| Crystal | Symmetry | System | Functional | Remark | Result |
|---|---|---|---|---|---|
| O vacancy near the interface of amorphous Al$_{2}$O$_{3}$ on monolayer WSe$_{2}$ | - | 2.1 Å into the amorphous Al2O3 from interface 1, total charge +1, reaction: H in the O vacancy → the vacancy + H on a nearby anion | HISS + transition-state theory with a kT/h prefactor | one path at one site in one model; may include a change elsewhere in the stack; the reactants have a lower arrangement; not checked against measurements | log10 of the ZPE-corrected forward rate constant in s⁻¹ at 125 °C -20.5; log10 of the ZPE-corrected forward rate constant in s⁻¹ at 400 °C -6.6 |
| elementary step SiH$_{3}$N(CH$_{3}$)$_{2}$* → SiH$_{2}$N(CH$_{3}$)$_{2}$* + H* on the Cp-precovered (4.0 per nm²) Si-terminated CoSi$_{2}$(111) surface | - | periodic surface cell of 1.49 square nanometres | rev-vdW-DF2 | this method missed its lab check on clean surfaces' barriers; an adsorbed state may be short-lived; the layer has a lower arrangement that the search missed; the saddle has no imaginary mode on a rigid slab; the layer rearranges into a higher form than its reference, and a lower one may exist | E$_{a}$ from the adsorbed reactant 1.18 eV |
| bare Ta(110) substrate | - | ordered monolayer of C6H6O (R-OH → RO* + ½ H2, R = phenyl), coverage 5.21 molecules nm⁻², 2 per surface cell | optB88-vdW on rev-vdW-DF2 geometries | not checked against measurements; noisy by about 0.05 eV | work function of the unfunctionalized surface 4.99 eV |
| Ge (Fd-3m) with V on 3.12% of the Ge sites (1.4×10²¹ cm⁻³) | - | periodic array of neutral dopants, at the undoped r2SCAN lattice, no spin-orbit coupling, conduction band edge taken at L | DFT-r2SCAN | not checked against measurements | majority-spin V d level centre in the valence band, measured from the valence-band maximum -0.66 eV; bottom of the majority-spin V d level in the valence band (above the valence band edge) -1.25 eV; upper bound of the majority-spin V d resonance in the valence band relative to the VBM -0.40 eV; V d level filling (majority spin, valence band) 100 %; share on V of the majority-spin V d level in the valence band 53 % |
| wurtzite AlN co-doped with Ca (16.7% of cation sites) and Ti (16.7% of cation sites) | - | uniform switching path through layered-hexagonal, (0001) film, ε$_{biax}$ = +3%, one quasirandom Al$_{32}$Ca$_{8}$Ti$_{8}$N$_{48}$ cell | DFT-r2SCAN | the same calculation in r2SCAN+rVV10 missed its lab check; real films switch at far lower fields | intrinsic E$_{c}$ from the steepest slope of the path (forward) 19.5 MV/cm; E$_{c}$ (intrinsic, max. path slope, backward) 17.5 MV/cm |
| (100) HfF$_{4}$ | - | ligand transfer F* + BF2Cl → Cl* + BF3, which hands Cl to a top Hf atom (originally bonded to 6 F), in-plane supercell area: 1.52 nm2 | HSE06-D3(BJ)//r2SCAN+rVV10 | r2SCAN+rVV10 missed its lab check on barriers; a more strongly bound state lies off this path | overall activation energy with desorption included, taken as the largest climb from any state to a later one 0.16 eV |
| fluorinated hexagonal (wurtzite) ZnO(10$\bar{1}$0) with a surface F density of 11.9 nm⁻² | - | surface Zn atom (bonded to O and 2 F, and to 2 F of the adsorbate; 2.7 Å below the adsorbate-free surface's top heavy atom) beside reacted F2 (split into 2 × F (on Zn)), coverage 0.75 × 10¹⁴ cm⁻² | PBEsol ΔSCF on r2SCAN+rVV10 geometries | its lab check passed, but had no case like this; the surface is metastable, as it has a lower form; other products may be lower | zinc 2p3/2 core-electron binding energy shift (ΔCEBE) from the same level in the substrate 0.92 eV |
| amorphous multicomponent oxide with In, Ga and Zn cations in a mole ratio of 1:3:2 | - | O atom (bonded to 1 In and 2 Ga; to 1 In, 2 Ga and 1 Zn without the defect; 3.23 Å from the defect) at interstitial H (charge -1; as H on metal; nearest metals In at 1.8 Å, In at 2.3 Å, Ga at 2.4 Å, Ga at 2.7 Å and Ga at 3.1 Å) | HSE06 on r2SCAN geometries | such values missed their lab check; a learned potential made the glass; usually not the lowest form at this charge; includes a lasting rearrangement of the glass | ¹⁷O quadrupole coupling C_Q (eQV_zz/h) 4.43 MHz |
| Co | Fm$\bar{3}$m | under [110] uniaxial tensile stress | DFT-PBEsol | - | true stress σ at a tensile strain of 1% 3.07 GPa; true stress σ at a tensile strain of 2.5% 6.85 GPa; true stress σ at a tensile strain of 5% 11.4 GPa |
| bare GaP(110) surface | - | etch step CH3Cl(g) → CH3 (on 1 P) + Cl (on 1 Ga) (CH3Cl breaking its C-Cl bond), in-plane supercell area: 1.25 nm2 | r2SCAN+rVV10 | - | net Bader charge on the reacting Ga atom at the saddle point 0.98 e; net Bader charge on the reacting P atom at the saddle point -0.79 e; net Bader charge on the reacting C atom at the saddle point 0.02 e; net Bader charge on the reacting Cl atom at the saddle point -0.44 e |
| loss of one N atom from adsorbed N$_{2}$O to the Mo(110) surface, leaving NO* and N*, at a N(CH$_{3}$)$_{2}$ precoverage of 4.5 per nm² | - | periodic surface cell of 1.12 square nanometres | optB88-vdW//rev-vdW-DF2 | not checked against measurements; an adsorbed state may be short-lived; it may split as it lands; the layer rearranges into a higher form than its reference, and a lower one may exist | reaction energy with each species adsorbed separately -2.39 eV |
| cubic Y$_{2}$O$_{3}$ | Ia$\bar{3}$ | Al–Al defect pair (Al$_{\mathrm{Y}}$–Al$_{\mathrm{Y}}$), charge +1, spin 1/2, on the Y site with 6 O at a mean 2.28 Å and the Y site with 6 O at a mean 2.28 Å, about C1 symmetry, nucleus: Y with 6 O at 2.22 to 2.38 Å, 4.68 Å from the atom with the most spin | DFT-HSE06 | a lower, rearranged state exists | net spin within the atom's Voronoi cell 0.003 electrons; local p-channel spin population (PAW-sphere projection) 0.004 electrons; d-orbital spin population in the atom's PAW sphere 0.002 electrons; f-electron spin density integrated over the atomic PAW sphere 0.001 electrons |
| nickel silicide (Ni$_{2}$Si) | Pnma | bromine trapped by the silicon vacancy, Br in 10-fold Ni coordination | DFT-r2SCAN | - | lowest of the three local vibrational mode energies of Br (host atoms fixed) 17 meV; Br vibrational energy ħω (middle of three modes, frozen host lattice) 20 meV; ħω_max of the three Br modes (fixed host) 20 meV |
| thermal atomic layer deposition of W on W(110) using WCl$_{6}$ and 1,3-cyclohexadiene | - | doses: 10 Pa for 2 s then 100 Pa for 10 s, with 5 s purges, chd: 1,3-cyclohexadiene | a mean-field microkinetic model on r2SCAN+rVV10//rev-vdW-DF2 (worse than guessing on published processes) | this model missed its lab check; no growth of W, with solid WCl2 favoured; that may be false, as this functional puts deposition too far uphill | net number of W atoms deposited per unit area per cycle at 300 °C 0.00 atoms/nm² |
| hydroxylated monoclinic HfO2(-111), with 2.3 terminal OH and 2.3 bridging OH per nm² | - | those unreacted O-H bonds that were held in place (4 per cell) around the step O-H* + SiMe3Cl → O-SiMe3* + HCl, 1.3 nm² cell | finite-field PBEsol | not checked against measurements; each bond is taken as a local mode | summed IR stretch intensity (before the step, E ⊥ surface) 104 km/mol |
| clean Si0.75Ge0.25(001)-2×1 | - | band of the Si-H stretch of SiH bonded to three Si (one mode per cell) at the reacting site after the step AsH3(g) → AsH2* + H* (at the two atoms of one dimer (bare Si and bare Si)), 2.4 nm² cell | DFT-PBEsol | not checked against measurements; the product may have lower forms; rough, from few k-points | sum of the two in-plane components of the infrared intensity per cell 19 km/mol |